Calculated properties

* orthorhombic YPt4Ge (yttrium platinum germanide) in Pmma, (001)-oriented surface, 20.5-Å-thick slab: HISS calculated band gap 0.0 eV
* monoclinic Pb2RuBiO6 (lead ruthenium bismuth oxide) in P21/c: HSE06 (remark: not the ground state) calculated band gap 1.2 eV
* YbFe2 in P63/mmc: optPBE-vdW (remark: 4f levels left out) calculated band gap 0.0 eV
* orthorhombic ZnTe (zinc telluride) in Pmmn, (001)-oriented surface, 8.6-Å-thick slab: r²SCAN calculated band gap 0.0 eV; vs measured: bulk ZnTe (phase not stated): band gap 2.26 eV (300 K, direct; zincblende and wurtzite not distinguished)
* tetragonal Ta4BP in I422: LDA calculated band gap 0.0 eV
* IrCo in R-3m: HSE12 calculated band gap 0.0 eV
* (100) monoclinic SrSiAs2O8 surface in C2/m, 7.9-Å-thick slab: r2SCAN+D4 calculated band gap 0.0 eV
* β-SrCN2 in R-3m, (10-10) surface, 3.4 Å film: HSE06 calculated band gap 2.2 eV
* rhombohedral SrLa2P (strontium lanthanum phosphide) in R3m, (11-20)-oriented surface, 6.1-Å-thick slab: HSE06 calculated band gap 0.0 eV
* rhombohedral Ca4MgTe5 (calcium magnesium telluride) in R-3m: PBEsol calculated band gap 1.3 eV
* trigonal NiAuSnSb (nickel gold tin antimonide) in P3m1, (11-20)-oriented surface, 8.2-Å-thick slab: HISS+SOC calculated band gap 0.0 eV
* triclinic Ni-Pd-Sn compound NiPd2Sn4 in P1: r²SCAN calculated band gap 0.0 eV
* orthorhombic ZrMoGe (zirconium molybdenum germanide) in Pnma, (001)-oriented surface, 16.6-Å-thick slab: r2SCAN+SOC calculated band gap 0.0 eV
* monoclinic UCrO4 (uranium chromium oxide) in P21/c, (001)-oriented surface, 10.7-Å-thick slab: PBEsol+U calculated band gap 0.8 eV
* tetragonal Sr2GeO4 in I4/mmm: WC calculated band gap 2.7 eV
* monoclinic Zn2WO4 (zinc tungsten oxide) in C2/c, (001)-oriented surface, 8.7-Å-thick slab: HISS (remark: doubtful: the cells may differ in a second way, such as a distortion that only some of them made, so their differences needn't come from the stated change) calculated band gap 2.6 eV
* InGaAs2 in I-42d: PBEsol calculated band gap 0.0 eV; vs measured: Ga0.5In0.5As (alloy, F-43m): band gap 0.72 eV (polycrystal, 300 K, direct, n = 5e16 to 2.5e18 cm-3, photoconductivity)
* Ti4TaRu5 in P4/mmm, (110) surface, 8.7 Å film: PBEsol calculated band gap 0.0 eV
* MnPt5Ni6 in Cmmm, (010) surface, 5.6 Å film: PBEsol calculated band gap 0.0 eV
* (010) double perovskite Sr2LuNbO6 surface, 11.6-Å-thick slab: r²SCAN calculated band gap 3.3 eV
* orthorhombic HfAs (hafnium arsenide) in Cmcm, (110)-oriented surface, 10.0-Å-thick slab: HSE12s calculated band gap 0.0 eV
* (110) Z-phase NbCrN surface, 6.4-Å-thick slab: HSE06 calculated band gap 0.0 eV
* (11-20) hexagonal Co-Ni compound CoNi3 surface in P-6m2, 7.4-Å-thick slab: HSEsol calculated band gap 0.0 eV
* hexagonal Mg3N2 (magnesium nitride) in P63/mmc, (10-10)-oriented surface, 6.0-Å-thick slab: HSE12 calculated band gap 1.7 eV; vs measured: bulk Mg3N2 (anti-bixbyite, Ia-3): band gap 2.8 eV
* orthorhombic In3NP2 in Cmc21: r²SCAN calculated band gap 0.0 eV
* (11-20) rhombohedral LaYSeS surface in R3m, 4.0-Å-thick slab: HSE06 calculated band gap 0.0 eV
* BaSrCdPBi in Cmc21, (110) surface, 13.3 Å film: HISS calculated band gap 1.1 eV
* MgAcReO6 in P312, (11-20) surface, 5.2 Å film: HSE06 calculated band gap 2.9 eV
* tetragonal Zr4TiC5 (zirconium titanium carbide) in I4/mmm: r2SCAN+SOC calculated band gap 0.0 eV
* (11-20) hexagonal HNiOCl surface in P63mc, 8.3-Å-thick slab: r²SCAN calculated band gap 1.8 eV
* (10-10) hexagonal Mg-Ga compound Mg2Ga surface in P63/mmc, 10.8-Å-thick slab: r²SCAN calculated band gap 0.0 eV
* cubic Y-Au-Ag-Al compound YAuAgAl in F-43m: optB88-vdW calculated band gap 0.0 eV